DFT results

Task: estimate the HSE06 hybrid DFT result for orthorhombic BaH₂ (Pnma).
Answer: calculated direct band gap 4.43 eV

Q: What does r2SCAN meta-GGA give for Zn4CoSn3P16O48 (P1)?
A: The formation energy from the elements is -2.1 eV per atom.

Task: estimate the r2SCAN meta-GGA result for ThCr2Si2-type Co₂PrP₂.
Answer: volumetric mass density 6.91 g/cc, ΔE vs. competing phases 1 meV/atom and electronic DOS g(EF) 0.47 per eV per atom

Task: estimate the r2SCAN meta-GGA result for the (101̄2) surface plane of trigonal Al₃Sc₉N₂ (P3̄m1).
Answer: surface energy γ 1.6 J/m2